## SrZn2Ge2 (strontium zinc germanide) (space group P-3m1, no. 164)
r²SCAN+D3(BJ) results
density of states N(E) averaged over approximately E_F ± 0.2 eV: 0.476 states/eV per atom

## L10 TaIr, +1.5% uniaxial strain along [100], other dimensions held
PBEsol results
density of states N(E) averaged over approximately E_F ± 0.2 eV: 0.738 states/eV per atom
mean magnitude of the group velocity on the Fermi surface: 6.333 10⁵ m/s
strain-induced change in total energy: 5.201 meV atom⁻¹
uniaxial normal stress (compression negative): 6.878 GPa

## VCrB2 (vanadium chromium boride) (space group Amm2, no. 38), at 10 GPa
SOGGA11 results
density of states N(E) averaged over approximately E_F ± 0.2 eV: 0.588 states/eV per atom
mean magnitude of the group velocity on the Fermi surface: 3.297 10⁵ m/s

## SrZnSi (strontium zinc silicide) (space group P6_3/mmc, no. 194), on the lattice of BaZnSi
PBEsol results
density of states N(E) averaged over approximately E_F ± 0.2 eV: 0.336 states/eV per atom

## intermetallic LaAg2Al2 (space group I4/mmm, no. 139), -1.5% biaxial strain in the (110) plane
HSE06 results
density of states N(E) averaged over approximately E_F ± 0.2 eV: 0.431 states/eV per atom
strain-induced change in total energy: 3.843 meV atom⁻¹
avg. in-plane stress (+ = tension): -1.907 GPa

## VSn (space group P6/mmm)
N12-SX results
density of states N(E) averaged over approximately E_F ± 0.2 eV: 0.345 states/eV per atom

## NbNiPt (space group C2/c), +1.5% biaxial strain in the (001) plane
r2SCAN results
density of states N(E) averaged over approximately E_F ± 0.2 eV: 0.683 states/eV per atom
strain-induced change in total energy: 8.867 meV atom⁻¹
avg. in-plane stress (+ = tension): 6.314 GPa

## intermetallic MgScZn4 (space group Pmmm, no. 47)
HSE06 results
density of states N(E) averaged over approximately E_F ± 0.2 eV: 0.324 states/eV per atom
shear modulus (VRH average): 44.47 GPa
isotropic Young's modulus in the Voigt–Reuss–Hill (VRH) scheme: 109.5 GPa
Voigt-Reuss-Hill Poisson ratio ν_VRH: 0.231
longitudinal wave velocity of the polycrystalline aggregate: 4.918 km s⁻¹
polycrystalline shear wave velocity: 2.910 km s⁻¹

## PdAl2 (space group Fm-3m)
WC results
density of states N(E) averaged over approximately E_F ± 0.2 eV: 0.386 states/eV per atom
mean magnitude of the group velocity on the Fermi surface: 10.58 10⁵ m/s

## Sn2GeSi (space group P3m1)
optB88-vdW results
density of states N(E) averaged over approximately E_F ± 0.2 eV: 0.164 states/eV per atom

## intermetallic Ta5Au (space group Cmmm, no. 65)
MS-PBEl results
density of states N(E) averaged over approximately E_F ± 0.2 eV: 0.850 states/eV per atom

## intermetallic AlTiPt6 (space group P4/mmm, no. 123), on the lattice of MgTiPt6
r²SCAN-L results
density of states N(E) averaged over approximately E_F ± 0.2 eV: 0.541 states/eV per atom

## intermetallic YTi2Al6 (space group P6/mmm, no. 191)
HSE06 results
density of states N(E) averaged over approximately E_F ± 0.2 eV: 0.385 states/eV per atom
shear modulus (VRH average): 64.58 GPa
isotropic Young's modulus in the Voigt–Reuss–Hill (VRH) scheme: 159.8 GPa
C11: 190.9 GPa
C12: 67.61 GPa
C13: 63.35 GPa

## hafnium monosulfide (space group F-43m, no. 216)
r²SCAN+rVV10 results
density of states N(E) averaged over approximately E_F ± 0.2 eV: 1.104 states/eV per atom
mean magnitude of the group velocity on the Fermi surface: 3.440 10⁵ m/s
ΔE relative to P-6m2: 841.8 meV atom⁻¹

## intermetallic PtPd3 (space group P-6m2, no. 187), on the lattice of PtAu3
optB88-vdW results
density of states N(E) averaged over approximately E_F ± 0.2 eV: 2.626 states/eV per atom
mean magnitude of the group velocity on the Fermi surface: 2.085 10⁵ m/s

## ZrAuCl6 (zirconium gold chloride) (space group P-1, no. 2), -3% biaxial strain in the (010) plane
vdW-DF3-opt2 results
density of states N(E) averaged over approximately E_F ± 0.2 eV: 0.575 states/eV per atom
strain-induced change in total energy: 10.53 meV atom⁻¹
avg. in-plane stress (+ = tension): -2.324 GPa

## intermetallic CaZnIn5 (space group P4/mmm, no. 123)
PBEsol results
density of states N(E) averaged over approximately E_F ± 0.2 eV: 0.402 states/eV per atom
shear modulus (VRH average): 14.86 GPa
isotropic Young's modulus in the Voigt–Reuss–Hill (VRH) scheme: 40.19 GPa
C11: 63.04 GPa
C12: 32.83 GPa
C13: 36.72 GPa

## TaWSe3Te (space group P3m1, no. 156), +1.5% shear strain between [0001] and [1-100]
rMS-RPBEl results
density of states N(E) averaged over approximately E_F ± 0.2 eV: 0.550 states/eV per atom

## Hf2TaWC4 (hafnium tantalum tungsten carbide) (space group Cmmm, no. 65)
v2-sregTM results
density of states N(E) averaged over approximately E_F ± 0.2 eV: 0.298 states/eV per atom

## TaCuGe (tantalum copper germanide) (space group P6_3/mmc, no. 194), on the lattice of ZrCuGe
WC results
density of states N(E) averaged over approximately E_F ± 0.2 eV: 0.422 states/eV per atom

## SnGe (space group F-43m), -2.25% biaxial strain in the (110) plane
PBEsol results
density of states N(E) averaged over approximately E_F ± 0.2 eV: 0.048 states/eV per atom
strain-induced change in total energy: 10.30 meV atom⁻¹
avg. in-plane stress (+ = tension): -2.513 GPa

## intermetallic RuPt2RhAl2 (space group P-4m2, no. 115)
r2SCAN results
density of states N(E) averaged over approximately E_F ± 0.2 eV: 1.013 states/eV per atom
isotropically averaged Drude plasma energy: 4.745 eV
ab-plane unscreened plasma frequency: 5.415 eV
Drude plasma frequency for light polarized along c: 2.986 eV
ρ × λ (directional average): 9.323 10⁻¹⁶ Ω m²
product of resistivity and electron mean free path in the ab plane: 7.376 10⁻¹⁶ Ω m²

## IrPtGe4 (iridium platinum germanide) (space group P4/mmm, no. 123)
LDA (VWN) results
density of states N(E) averaged over approximately E_F ± 0.2 eV: 0.254 states/eV per atom

## W2PtPd3 (space group Pmm2)
BLYP results
density of states N(E) averaged over approximately E_F ± 0.2 eV: 0.635 states/eV per atom